Computed values

rutile germanium(IV) oxide, +3% shear deformation between [001] and [100] by MACE-MPA-0 (machine-learned potential) -> lowest zone-center optical phonon frequency (negative if imaginary) 158.9 cm-1
Cs2FeF5 [P4/mmm] by MACE-MPA-0+D3(BJ) (machine-learned potential) -> mean atomic volume 23.5 Å3/atom
HfMnAu4 [P4/mmm], at 16 GPa by PBEsol+DMFT -> max. long-lived d moment (PM state) 3.753 μ_B, largest instantaneous d-shell magnetic moment 3.859 μ_B
Hf2TiMnAl3 [P6mm], +2% uniaxial strain along [11-20], other dimensions held by PBEsol -> lowest zone-center optical phonon frequency (negative if imaginary) 107.8 cm-1
monoclinic In2Ga2Se2STe [Cm] by r2SCAN+D3(BJ) -> calculated E_g 0.95 eV
tetragonal MgZrPd2 [I4/mmm] by r2SCAN+SOC -> mean density of states in a window of roughly ±0.4 eV centred on E_F 0.614 states/eV per atom
RbIO3 [R3m] by HSE06 (remark: doubtful: two programs disagree under PBEsol) -> mean distance to the closest neighbouring atom 2.057 Å
trigonal RbKLiRhH6 [P3m1] by r2SCAN -> calculated lowest direct band-gap energy E_dir 3.592 eV
Ba3Ta2O8 [R-3m] by PBEsol -> lowest zone-center optical phonon frequency (negative if imaginary) -61.28 cm-1, orientationally averaged electronic relative permittivity ε_r,∞ 3.776, long-wavelength index of refraction (isotropic average) 1.943, birefringence Δn (n_e − n_o) 0.035
ThCr2Si2-type SrCo2Si2 by HSE06 -> lowest zone-center optical phonon frequency (negative if imaginary) 153.4 cm-1
cubic Ag3AsSe4 [P-43m] by MS2 -> mean atomic volume 25.8 Å3/atom
luzonite-type In0.25Ga0.75N by PET-MAD-S 1.6+D3(BJ) (machine-learned potential) -> mean atomic volume 12.2 Å3/atom
In4Al2NSb5 [Pm] by r2SCAN -> mean density of states in a window of roughly ±0.4 eV centred on E_F 0.142 states/eV per atom
monoclinic copper dialuminide (CuAl2) [P2/m] by LDA -> mean density of states in a window of roughly ±0.2 eV centred on E_F 0.287 states/eV per atom
monoclinic Hf2TaNb3C4 [C2] by r2SCAN -> mean atomic volume 13.8 Å3/atom
monoclinic Ba2MgO2Cl2 [C2/m] by r2SCAN+D3(BJ)-ATM -> effective mass of electrons 0.41 m_e
cristobalite-type PNO [I212121], biaxially strained by -3% in the (010) plane by PET-MAD-S 1.6 (machine-learned potential) -> mean atomic volume 11.8 Å3/atom
RbNa2H3 [Immm], -0.75% uniaxial strain along [001] by r2SCAN -> strain energy 0.102 meV/atom, stress along the uniaxial loading direction (positive for tension) -0.241 GPa
hexagonal RbBeAs [P-6m2] by SCAN -> mean atomic volume 24.3 Å3/atom
NbGa3 [I4/mmm], +1.6% uniaxial strain along [001], other dimensions held by PBEsol+DMFT -> calculated E_g 0.00 eV
cubic ordered In0.75Ga0.25P [P-43m] by PBEsol -> average lattice thermal conductivity at 300 K 45.72 W/m-K
rhombohedral calcium nitride fluoride (Ca2NF) [R-3m] by DD-r2SCANH -> calculated E_g 3.80 eV
tetragonal HfWSi [P4/nmm] by PBEsol -> calculated E_g 0.00 eV
tetragonal CoPdCu2N [P4/mmm], -4.5% biaxial strain in (001), no Poisson relaxation by r2SCAN -> lowest zone-center optical phonon frequency (negative if imaginary) 151.5 cm-1
monoclinic MgAu2F8 [C2/m], biaxially strained by -3% in the (001) plane by HSE06+D3(BJ) -> calculated lowest direct band-gap energy E_dir 4.118 eV, strain energy 11.77 meV/atom, avg. in-plane stress (+ = tension) -4.845 GPa
Mg3Zn4S5Se2 [R3m] by mBJ -> effective mass of electrons 0.29 m_e
kesterite copper zinc tin sulphide, under uniaxial strain of -1.5% in the [001] direction by r2SCAN -> length of lattice vector a 5.445 Å, c 10.66 Å, density ρ 4.617 g cm⁻³, mean distance to the closest neighbouring atom 2.320 Å, minimum first-shell coordination distance d_min of Cu 2.297 Å, longest Cu–neighbour distance in the first coordination sphere 2.300 Å; vs measured: unstrained Cu2ZnSnS4 (I-4): density = 4.404 g/cm³ (single crystal); unstrained Cu2ZnSnS4 (tetragonal, I-4): a = 5.43, c = 10.81 Å
tetragonal potassium bismuth double tungstate (KBiW2O8) [I-4], constrained to the AgBiW2O8 lattice by HSE06 -> calculated E_g 4.18 eV
trigonal Sc2S [P-3m1] by HSE06 (remark: without LO-TO splitting) -> highest Γ-point phonon frequency 336 cm-1
tetragonal V3Al [P4/mmm], biaxially strained by -0.8% in the (100) plane by LDA -> calculated E_g 0.00 eV; vs measured: unstrained V3Al (phase not stated): band gap = 0 eV (a metal, no gap)
orthorhombic GaAl2As3 [C222] by r2SCAN -> density ρ 4.221 g cm⁻³, mean distance to the closest neighbouring atom 2.456 Å, length of lattice vector a 5.676 Å, unit-cell parameter b 17.03 Å, c 5.674 Å, mean distance between the arsenic site and the 4 closest atoms 2.457 Å
trigonal Cd2SnS2Te [P3m1] by HSE06 -> heat of formation -0.45 eV atom⁻¹